We ran GGA-PBEsol on intermetallic CoPt$_{2}$Cu$_{3}$ (Cmcm, No. 63) and found that its net magnetic moment μ is 0.26 Bohr magnetons per atom.
We ran r2SCAN meta-GGA on intermetallic MoMn$_{2}$Pt (C2/m, No. 12) (remark: doubtful) and found that its net magnetic moment μ is 0.99 Bohr magnetons per atom.
We ran r2SCAN meta-GGA on intermetallic Al$_{2}$CoRh$_{3}$Ni$_{2}$ (Fmmm, No. 69) and found that its net magnetic moment μ is 0.49 Bohr magnetons per atom.
We ran GGA-PBEsol on full-Heusler FeCo$_{2}$Ga and found that its net magnetic moment μ is 1.25 Bohr magnetons per atom. In experiments on FeCo2Ga (Fm-3m), the saturation moment per atom is 1.29 μB.
We ran HSE06 hybrid DFT on WV$_{2}$C$_{3}$ (tungsten vanadium carbide) (Amm2, No. 38) and found that its net magnetic moment μ is 0.29 Bohr magnetons per atom.
We ran GGA-PBEsol on InMnO$_{3}$ (indium manganese oxide) (P6$_{3}$/mmc, No. 194) (at 3 GPa) and found that its net magnetic moment μ is 0.74 Bohr magnetons per atom.
We ran HSE06 hybrid DFT on L12 Mn$_{3}$Ge (Pm$\bar{3}$m, No. 221) (-1.2% uniaxial strain along [001]) and found that its net magnetic moment μ is 3.21 Bohr magnetons per atom. Measurements on unstrained Mn3Ge (D0_22, I4/mmm) find a saturation moment per atom of 0.23 μB (298 K, composition Mn3.4Ge).
We ran HSE06 hybrid DFT on MgFeO$_{4}$ (magnesium iron oxide) (Pnc2, No. 30) and found that its net magnetic moment μ is 0.33 Bohr magnetons per atom.
When intermetallic TiPtAl$_{2}$ (Fm$\bar{3}$m, No. 225) is calculated with HSE06 hybrid DFT, the net magnetic moment μ is 0.56 Bohr magnetons per atom.
When intermetallic CuFePtNi$_{3}$ (P4mm, No. 99) is calculated with BEEF-vdW, the net magnetic moment μ is 0.76 Bohr magnetons per atom.
When intermetallic MnFe$_{5}$ (P2/m, No. 10) is calculated with HSE06 hybrid DFT, the net magnetic moment μ is 3.06 Bohr magnetons per atom.
When Gd$_{3}$C (gadolinium carbide) (Immm, No. 71) is calculated with r2SCAN meta-GGA, the net magnetic moment μ is 5.96 Bohr magnetons per atom.